DFT results

When germanium substituting for gallium near the interface of amorphous HfO₂ on amorphous InGa₃Zn₂O₈ (0.6 Å into the amorphous InGa3Zn2O8 from interface 2, at a site bonded to 4 O, Fermi level at the VBM of amorphous InGa3Zn2O8, against Ge and α-Ga) is calculated with HSE06 hybrid DFT (remark: one site in one model; includes a wider rearrangement of the stack; not converged with the cell's size; a hybrid's energy for a metal is a doubtful reference; not checked against measurements), the formation energy (charge +1) is -1.72 eV.
We ran r2SCAN+rVV10//rev-vdW-DF2 on atomic H adsorbed on Si-terminated TaSi₂(10-12) precovered with 11.8 Si per nm² (simulation cell of 1.53 nm² in the surface plane) (remark: the same calculation in rev-vdW-DF2 missed its lab check on clean surfaces) and found that its formation energy (against H2(g)) is -0.69 eV and its change in adsorption energy from the clean surface (positive if weaker) is -0.23 eV.
We ran rev-vdW-DF2 on atomic Pt adsorbed on Si-terminated PtSi(011) (axes b < a < c) precovered with 5.1 Cl per nm² (1.58 nm² cell) (remark: this method missed its lab check on clean surfaces; the surface itself rearranges) and found that its formation energy (against Pt(s)) is 0.96 eV and its change in adsorption energy from the clean surface (positive if weaker) is 0.45 eV.
We ran HISS on a Si vacancy near the SiO₂/SiC (4H) interface on the polar faces, structure model 3 (0.6 Å into the 4H-SiC from interface 1, the Si face, (0001), of 4H-SiC against SiO2, at a site bonded to 3 C + 1 O, Fermi level at the VBM of 4H-SiC, against Si) (remark: one site in one model; not checked against measurements) and found that its formation energy (charge -1) is 10.35 eV.
When a silicon vacancy (V_Si) in the vicinity of the Si(001)-HfO₂ interface (4.6 Å into the Si from interface 2, the lower (001) face of Si against HfO2, at a site bonded to 4 Si, Fermi level at the VBM of Si, against Si) is calculated with HSE06 hybrid DFT (remark: one site in one model; not checked against measurements), the formation energy (charge +2) is 3.72 eV, the formation energy (charge +1) is 3.58 eV and the formation energy (charge 0) is 3.44 eV.
When Ir(C₂H₄)/Ir(100) is calculated with RPBE//rev-vdW-DF2 (remark: the same calculation in rev-vdW-DF2 missed its lab check), the formation energy (against Ir(s), CH4(g) and H2(g)) is 1.69 eV.
When Ge on Si's site near the interface of SiO2 on Si0.75Ge0.25(110) strained to Si (0.6 Å into the amorphous SiO2 from interface 1, at a site bonded to 4 O, Fermi level at the VBM of Si0.75Ge0.25, against Ge and Si) is calculated with HSE06 hybrid DFT (remark: one site in one model; not checked against measurements), the formation energy (charge 0) is 3.08 eV.
When Ge on Si's site near the interface of SiO2 on Si0.5Ge0.5(001) strained to Si (2.2 Å into the amorphous SiO2 from interface 1, at a site bonded to 4 O, Fermi level at the VBM of Si0.5Ge0.5, against Ge and Si) is calculated with HSE06 hybrid DFT (remark: one site in one model; not checked against measurements), the formation energy (charge 0) is 3.70 eV.
When TiI adsorbed on Al-terminated Al3Ti(110) precovered with 5.7 Al(CH3) per nm² (1.4 nm² cell) is calculated with optB88-vdW//rev-vdW-DF2 (remark: the same calculation in rev-vdW-DF2 missed its lab check on clean surfaces; the layer rearranges into a lower form than its reference; the search may have missed a lower arrangement of the layer), the formation energy (against Ti(s), HI(g) and H2(g)) is -2.12 eV and the change in adsorption energy from the clean surface (positive if weaker) is -0.50 eV.
When HCOO adsorbed on Ru(0001) precovered with 9.8 O per nm² (1.02 nm² cell) is calculated with rev-vdW-DF2 (remark: this method missed its lab check on clean surfaces), the formation energy (against H2O(g), CH4(g) and H2(g)) is 0.90 eV and the change in adsorption energy from the clean surface (positive if weaker) is 0.23 eV.
We ran RPBE//rev-vdW-DF2 on SiH2CH3 adsorbed on Si-terminated Mo3Si(110) precovered with 17.7 Mo per nm² (1.35 nm² cell) (remark: the same calculation in rev-vdW-DF2 missed its lab check on clean surfaces; an adsorbed state may be short-lived) and found that its formation energy (against CH4(g), SiH4(g) and H2(g)) is -1.08 eV and its change in adsorption energy from the clean surface (positive if weaker) is -0.67 eV.
When interstitial O₂ in an amorphous In–Ga–Zn oxide with atomic ratio In:Ga:Zn = 3:1:2 (at a site beside a void where it rests at charge 0 as a triplet O₂ molecule, O–Zn bonds of 2.27 Å and 2.13 Å, Fermi level at the conduction band minimum, against O₂ gas) is calculated with HSE06 (relaxed in HSE06) (remark: a learned potential made the glass; not checked against measurements, and a related check on crystals missed; without dispersion; one site in one model; includes a lasting rearrangement of the glass), the formation energy (charge -1) is 0.47 eV and the formation energy (charge -2) is 0.17 eV.